First-principles data

NiCoFe₂ (space group P4/mmm) was studied in G0W0 from PBEsol, where its electron lifetime at 2 eV (G0W0 on PBEsol) equals 2.1 fs, its PBEsol+G₀W₀ inelastic mean free path (IMFP) of 2 eV electrons equals 1.4 nm, its PBEsol+G₀W₀ inelastic mean free path (IMFP) of 5 eV electrons equals 1.1 nm, its inelastic lifetime τ of 2 eV holes from PBEsol-based G0W0 equals 3.2 fs, its hole inelastic mean free path at 2 eV (G0W0 on top of PBEsol) equals 0.5 nm and its majority/minority spin ratio of the hot-electron mean free path at 2 eV from one-shot GW on top of PBEsol equals 23.8. Au₆MgY₂ (space group I4/mmm) (start: PBEsol) was studied in G0W0 from PBEsol, where its electron lifetime at 2 eV (G0W0 on PBEsol) equals 9.6 fs, its PBEsol+G₀W₀ inelastic mean free path (IMFP) of 2 eV electrons equals 4.2 nm, its inelastic lifetime τ of 2 eV holes from PBEsol-based G0W0 equals 11.2 fs, its hole inelastic mean free path at 2 eV (G0W0 on top of PBEsol) equals 5.3 nm and its PBEsol+G₀W₀ inelastic mean free path (IMFP) of 5 eV electrons equals 0.9 nm.